Calculated properties

formula & case & functional & remark & result \\
\hline
bare Cu(111) & reaction [C4H9S]* + SiH3(NSi2H6) → NSi2H6* + [C4H9S]SiH3 at a full inhibitor layer of butanethiol (bound by BuSH → C4H9S* + ½ H2; 6.1 per nm²), less one molecule per cell,, 1.48 nm² cell, gas at 10 Pa & transition-state theory on rev-vdW-DF2//r2SCAN+rVV10 & not checked against measurements; an unconfirmed saddle; other bonds change too; with estimated vibrations & log10(r$_{net}$ / s⁻¹) per site at 150 °C, competing reactions neglected -25.1; log10(r$_{net}$ / s⁻¹) per site at 250 °C, competing reactions neglected -20.7; log10(r$_{net}$ / s⁻¹) per site at 350 °C, competing reactions neglected -17.7 \\
Si(100)-(2×1), with one H on each dimer atom & reaction MoO2(acac)2 → MoO2(acac)* + acac* (opening one of the surface's Si-Si bonds; MoO2(acac)2 = bis(acetylacetonato)dioxomolybdenum), 2.36 nm² cell, gas at 10 Pa & transition-state theory on rev-vdW-DF2//r2SCAN+rVV10 & this method missed its lab check on sticking probabilities; a higher saddle may lie on the way; an unconfirmed saddle; other bonds change too; the product can fall back, so it assumes a further step that takes 1 s; with estimated vibrations & log10(r$_{net}$ / s⁻¹) per site at 150 °C, competing reactions neglected -14.0; log10(r$_{net}$ / s⁻¹) per site at 250 °C, competing reactions neglected -14.1; log10(r$_{net}$ / s⁻¹) per site at 350 °C, competing reactions neglected -14.3; log10(r$_{net}$ / s⁻¹) per site at 450 °C, competing reactions neglected -14.4 \\